Calculated properties

- alpha-gallium(III) nitride, Li_Ga, charge -1, spin 1/2, about C3v symmetry, nucleus: N with 3 Ga at 1.88 to 1.90 Å and 1 Li at 1.96 Å, 3.44 Å from the atom with the most spin, mean of 3 alike: DD-PBE0 on HSE06 geometries ¹⁴N Fermi contact hyperfine constant 1.92 MHz, ¹⁴N anisotropic hyperfine constant b (A∥ = a + 2b) 1.47 MHz, ¹⁴N NQCC -2.02 MHz, net spin within the atom's Voronoi cell 0.026 electrons
- β-silicon nitride, Si_i, charge -1, spin 1/2, about Cs symmetry, nucleus: N with 4 Si at 1.80 to 2.08 Å, 2.08 Å from the atom with the most spin: DFT-HSE06 ¹⁴N Fermi contact hyperfine constant -1.07 MHz, ¹⁴N anisotropic hyperfine constant b (A∥ = a + 2b) 0.79 MHz, ¹⁴N NQCC -1.12 MHz, nuclear quadrupole coupling asymmetry η 0.04, net spin within the atom's Voronoi cell 0.022 electrons, integrated p spin density inside the atomic PAW sphere 0.002 electrons